the reaction Mo(C6H6)(CO)3* → Mo(cyclo[CCHCHCHCHCH])(CO)3* + H* on Mo(110) by harmonic transition-state theory on rev-vdW-DF2 (remark: this method missed its lab check on barriers; an adsorbate's ring lies on the surface, and has nearly left its metal; it probably has a faster way to split) => log10 of the backward rate constant in s⁻¹ (300 °C, per site at unit coverages) 1.7
SiI$_3$N(CH$_3$)$_2$* → SiI$_2$N(CH$_3$)$_2$* + I* on the Mo/Si-terminated (110) surface of tetragonal MoSi$_2$ by harmonic transition-state theory on RPBE//rev-vdW-DF2 (remark: an adsorbate has partly split; only an estimate, as no saddle converged; further bonds break past the saddle) => log10 of the backward rate constant in s⁻¹ (300 °C, per site at unit coverages) 0.5
the reaction Al(CH3)(Cp)* → Al(CH3)* + (Cp)* on Al/Ru-terminated RuAl(110) by harmonic transition-state theory on r2SCAN+rVV10//rev-vdW-DF2 (remark: the same calculation in rev-vdW-DF2 missed its lab check on barriers; the slab's lower magnetic state isn't used) => log10 of the backward rate constant in s⁻¹ (300 °C, per site at unit coverages) 6.7
*HCHO → *CH$_2$ + *O on Ir(111) predosed with chlorine to 7.8 atoms nm⁻², 1.03 nm² surface supercell by harmonic transition-state theory on optB88-vdW//rev-vdW-DF2 (remark: the same calculation in rev-vdW-DF2 missed its lab check on clean surfaces' barriers; the layer rearranges into a higher form than its reference, and a lower one may exist; the barrier may be too high, as the path starts above the reactants' lowest state; the search may have missed a lower arrangement of the layer; a lower path, on which other bonds change too, may exist) => log10 of the backward rate constant in s⁻¹ (300 °C, per site at unit coverages) 1.2